Crystal & System & Method & Remark & Result \\
\hline
Zr-substituted rutile TiO2 (1 Zr_Ti per 8-f.u. cell) & (001) film at 0% biaxial strain, space group C2/m, the ideal rutile cell's axes a ≤ b, single domain at 0 K and fixed strain & LDA & the same calculation in r2SCAN+rVV10 missed its lab check; undoped rutile TiO2 comes out much too soft & smallest eigenvalue of the static dielectric tensor 134; intermediate principal static dielectric constant 154; maximum static dielectric eigenvalue ε_max 242 \\
perovskite SrTiO3/SrHfO3 (111) superlattice & 3 and 1 cation planes in turn, stress-free, space group P-1, pseudocubic axes a ≤ b ≤ c, single domain at 0 K and fixed strain & r²SCAN+rVV10 with PBEsol's Born charges and ε∞ & this method missed its lab check; omits the quantum motion that keeps real SrTiO3 non-polar & smallest eigenvalue of the static dielectric tensor 112; intermediate principal static dielectric constant 189; maximum static dielectric eigenvalue ε_max 258 \\
La/Al co-doped SrTiO3 perovskite (1 La replacing Sr and 1 Al replacing Ti per 4 f.u.) & lowest arrangement found, (001) film at 0% biaxial strain, space group P1, pseudocubic axes a ≤ b, single domain at 0 K and fixed strain & PBEsol & the same calculation in r2SCAN+rVV10 missed its lab check; for one orientation of the dopants; the cell is polar, so this may be a frozen ferroelectric's response; omits the quantum motion that keeps real SrTiO3 non-polar & smallest eigenvalue of the static dielectric tensor 65.8; intermediate principal static dielectric constant 120; maximum static dielectric eigenvalue ε_max 160 \\
rutile TiO2 & (110) film at -0.5% biaxial strain, space group Cmmm, the ideal rutile cell's axes a ≤ b, single domain at 0 K and fixed strain & LDA & the same calculation in r2SCAN+rVV10 missed its lab check; undoped rutile TiO2 comes out much too soft & smallest eigenvalue of the static dielectric tensor 123; intermediate principal static dielectric constant 233; maximum static dielectric eigenvalue ε_max 253 \\
SmAlO3 in its perovskite form & stress-free, space group Pnma, pseudocubic axes a ≤ b ≤ c, single domain at 0 K and fixed strain & LDA & - & smallest eigenvalue of the static dielectric tensor 17.4; intermediate principal static dielectric constant 17.9; maximum static dielectric eigenvalue ε_max 20.1 \\
(La + W)-doped rutile TiO2 (8-f.u. cell, Ti sites substituted with 2 La and 1 W) & lowest arrangement found, stress-free, space group P1, the ideal rutile cell's axes a ≤ b, single domain at 0 K and fixed strain & PBEsol & the same calculation in r2SCAN+rVV10 missed its lab check; the rutile cell is partly reconstructed; undoped rutile TiO2 comes out much too soft & smallest eigenvalue of the static dielectric tensor 15.6; intermediate principal static dielectric constant 21.7; maximum static dielectric eigenvalue ε_max 44.4 \\
rutile phase of TiO2 & (110) film strained 50% of the way to the lattice of RhO2, space group Cmm2, the ideal rutile cell's axes a ≤ b, single domain at 0 K and fixed strain & PBEsol & the same calculation in r2SCAN+rVV10 missed its lab check; functionals disagree on how polar it is; the cell is polar, so this may be a frozen ferroelectric's response; undoped rutile TiO2 comes out much too soft & smallest eigenvalue of the static dielectric tensor 150; intermediate principal static dielectric constant 224; maximum static dielectric eigenvalue ε_max 295 \\
perovskite CaTiO3 with 1 V_Ca + 1 V_O per 8 f.u. & lowest arrangement found, stress-free, space group P1, pseudocubic axes a ≤ b ≤ c, single domain at 0 K and fixed strain & r²SCAN+rVV10 with PBEsol's Born charges and ε∞ & this method missed its lab check; functionals disagree over twofold along one direction; functionals give different space groups; the cell is polar, so this may be a frozen ferroelectric's response; r2SCAN+rVV10 overestimates undoped CaTiO3's permittivity & smallest eigenvalue of the static dielectric tensor 42.6; intermediate principal static dielectric constant 73.4; maximum static dielectric eigenvalue ε_max 121 \\
rutile TiO2 with 1 Ge for Ti in 8 formula units & (110) film at +2% biaxial strain, space group Cm, the ideal rutile cell's axes a ≤ b, single domain at 0 K and fixed strain & PBEsol & the same calculation in r2SCAN+rVV10 missed its lab check; a very soft mode makes the permittivity uncertain normal to the film; functionals disagree on whether it's polar; for one orientation of the dopants; the soft mode is very sensitive to the pseudopotentials; the cell is polar, so this may be a frozen ferroelectric's response; undoped rutile TiO2 comes out much too soft & smallest eigenvalue of the static dielectric tensor 191; intermediate principal static dielectric constant 291; maximum static dielectric eigenvalue ε_max 302 \\
Si-substituted rutile TiO2 (1 Si_Ti per 8-f.u. cell) & (110) film clamped to the lattice of RuO2, space group P1, the ideal rutile cell's axes a ≤ b, single domain at 0 K and fixed strain & PBEsol & the same calculation in r2SCAN+rVV10 missed its lab check; a very soft mode makes the permittivity uncertain normal to the film; for one orientation of the dopants; the cell is polar, so this may be a frozen ferroelectric's response; undoped rutile TiO2 comes out much too soft & smallest eigenvalue of the static dielectric tensor 81.1; intermediate principal static dielectric constant 167; maximum static dielectric eigenvalue ε_max 266 \\
Sn-substituted rutile TiO2 (1 Sn_Ti per 8-f.u. cell) & (101) film clamped to the lattice of SnO2, space group P1, the ideal rutile cell's axes, single domain at 0 K and fixed strain & PBEsol & the same calculation in r2SCAN+rVV10 missed its lab check; for one orientation of the dopants; the cell is polar, so this may be a frozen ferroelectric's response; undoped rutile TiO2 comes out much too soft & smallest eigenvalue of the static dielectric tensor 55.3; intermediate principal static dielectric constant 60.7; maximum static dielectric eigenvalue ε_max 120 \\
rutile TiO2 & (111) film clamped to the lattice of RuO2, space group Cm, the ideal rutile cell's axes a ≤ b, single domain at 0 K and fixed strain & PBEsol & the same calculation in r2SCAN+rVV10 missed its lab check; a very soft mode makes the permittivity uncertain normal to the film; its symmetry isn't settled; undoped rutile TiO2 comes out much too soft & smallest eigenvalue of the static dielectric tensor 85.4; intermediate principal static dielectric constant 185; lower bound on the highest principal static permittivity 560 \\
(Al + Ta)-doped rutile TiO2 (8-f.u. cell, Ti sites substituted with 1 Al and 1 Ta) & lowest arrangement found, (101) film clamped to the lattice of MoO2, space group P1, the ideal rutile cell's axes, single domain at 0 K and fixed strain & r²SCAN+rVV10 with PBEsol's Born charges and ε∞ & this method missed its lab check; a very soft mode makes the permittivity uncertain normal to the film; for one orientation of the dopants; the cell is polar, so this may be a frozen ferroelectric's response; undoped rutile TiO2 comes out much too soft & smallest eigenvalue of the static dielectric tensor 75.6; intermediate principal static dielectric constant 134; maximum static dielectric eigenvalue ε_max 248 \\
rutile TiO2 supercell (8 formula units) containing 1 oxygen vacancy and 2 La substituting for Ti & lowest arrangement found, (001) film at -2% biaxial strain, space group P1, the ideal rutile cell's axes a ≤ b, single domain at 0 K and fixed strain & r²SCAN+rVV10 with PBEsol's Born charges and ε∞ & this method missed its lab check; the rutile cell is partly reconstructed; undoped rutile TiO2 comes out much too soft & smallest eigenvalue of the static dielectric tensor 14.3; intermediate principal static dielectric constant 26.3; maximum static dielectric eigenvalue ε_max 26.5 \\
perovskite SrTiO3 with 1 Zr for Ti in 4 formula units & (110) film clamped to the lattice of SrRuO3, space group P1, pseudocubic axes a ≤ b, single domain at 0 K and fixed strain & PBEsol & the same calculation in r2SCAN+rVV10 missed its lab check; a very soft mode makes the permittivity uncertain normal to the film; for one orientation of the dopants; the cell is polar, so this may be a frozen ferroelectric's response; omits the quantum motion that keeps real SrTiO3 non-polar & smallest eigenvalue of the static dielectric tensor 68.4; intermediate principal static dielectric constant 76.7; maximum static dielectric eigenvalue ε_max 111 \\
perovskite SrTiO3 & (001) film at 0% biaxial strain, space group Cc, pseudocubic axes a ≤ b, single domain at 0 K and fixed strain & PBEsol & the same calculation in r2SCAN+rVV10 missed its lab check; a very soft mode makes the permittivity uncertain normal to the film; functionals disagree on how polar it is; the cell is polar, so this may be a frozen ferroelectric's response; its symmetry isn't settled; omits the quantum motion that keeps real SrTiO3 non-polar & smallest eigenvalue of the static dielectric tensor 142; intermediate principal static dielectric constant 277; maximum static dielectric eigenvalue ε_max 329 \\
In-doped anatase TiO2 with 4 In substituting for Ti and 2 oxygen vacancies per 8 formula units & lowest arrangement found, stress-free, space group C2/m, the ideal anatase cell's axes a ≤ b, single domain at 0 K and fixed strain & PBEsol & the same calculation in r2SCAN+rVV10 missed its lab check; the anatase cell is partly reconstructed & smallest eigenvalue of the static dielectric tensor 11.4; intermediate principal static dielectric constant 11.8; maximum static dielectric eigenvalue ε_max 18.9 \\
anatase TiO2 with 2 La for Ti and 2 Cl for O in 8 formula units & lowest arrangement found, stress-free, space group P-1, the ideal anatase cell's axes a ≤ b, single domain at 0 K and fixed strain & PBEsol & the same calculation in r2SCAN+rVV10 missed its lab check; the anatase cell is probably only metastable; the anatase cell is partly reconstructed & smallest eigenvalue of the static dielectric tensor 12.7; intermediate principal static dielectric constant 16.2; maximum static dielectric eigenvalue ε_max 24.4 \\
rutile TiO2 with 2 Sc for Ti and 2 interstitial H in 8 formula units & lowest arrangement found, stress-free, space group P1, the ideal rutile cell's axes a ≤ b, single domain at 0 K and fixed strain & r²SCAN+rVV10 with PBEsol's Born charges and ε∞ & this method missed its lab check; undoped rutile TiO2 comes out much too soft & smallest eigenvalue of the static dielectric tensor 38.2; intermediate principal static dielectric constant 40.2; maximum static dielectric eigenvalue ε_max 47.5 \\
rutile TiO2 supercell (8 formula units) containing 1 interstitial H plus 1 Al substituting for Ti & lowest arrangement found, (101) film clamped to the lattice of IrO2, space group P1, the ideal rutile cell's axes, single domain at 0 K and fixed strain & PBEsol & the same calculation in r2SCAN+rVV10 missed its lab check; for one orientation of the dopants; the cell is polar, so this may be a frozen ferroelectric's response; undoped rutile TiO2 comes out much too soft & smallest eigenvalue of the static dielectric tensor 80.4; intermediate principal static dielectric constant 168; maximum static dielectric eigenvalue ε_max 216 \\
CaTiO3 in its perovskite form & (001) film clamped to the lattice of SrRuO3, space group Pmn21, pseudocubic axes a ≤ b, single domain at 0 K and fixed strain & LDA & the same calculation in r2SCAN+rVV10 missed its lab check; the cell is polar, so this may be a frozen ferroelectric's response; r2SCAN+rVV10 overestimates undoped CaTiO3's permittivity & smallest eigenvalue of the static dielectric tensor 53.8; intermediate principal static dielectric constant 60.6; maximum static dielectric eigenvalue ε_max 72.6 \\
(La, Al) co-doped Ruddlesden-Popper Sr3Ti2O7 (2 La on Sr sites and 2 Al on Ti sites per 2 formula units) & lowest arrangement found, stress-free, space group Cmcm, the ideal Ruddlesden-Popper cell's axes a ≤ b, single domain at 0 K and fixed strain & LDA & the same calculation in r2SCAN+rVV10 missed its lab check & smallest eigenvalue of the static dielectric tensor 18.8; intermediate principal static dielectric constant 31.4; maximum static dielectric eigenvalue ε_max 32.1 \\
8-formula-unit perovskite SrTiO3 cell containing 1 Ga in place of Ti and 1 H on interstitial sites & lowest arrangement found, stress-free, space group Pm, pseudocubic axes a ≤ b ≤ c, single domain at 0 K and fixed strain & r²SCAN+rVV10 with PBEsol's Born charges and ε∞ & this method missed its lab check; a very soft mode makes the permittivity uncertain along one axis; functionals disagree over twofold along one direction; functionals disagree on whether it's polar; the cell is polar, so this may be a frozen ferroelectric's response; its symmetry isn't settled; omits the quantum motion that keeps real SrTiO3 non-polar & smallest eigenvalue of the static dielectric tensor 104; intermediate principal static dielectric constant 120; maximum static dielectric eigenvalue ε_max 4880 \\
(Al + Ta)-doped rutile TiO2 (8-f.u. cell, Ti sites substituted with 1 Al and 1 Ta) & lowest arrangement found, stress-free, space group Cm, the ideal rutile cell's axes a ≤ b, single domain at 0 K and fixed strain & PBEsol & the same calculation in r2SCAN+rVV10 missed its lab check; the cell is polar, so this may be a frozen ferroelectric's response; undoped rutile TiO2 comes out much too soft & smallest eigenvalue of the static dielectric tensor 101; intermediate principal static dielectric constant 105; maximum static dielectric eigenvalue ε_max 153 \\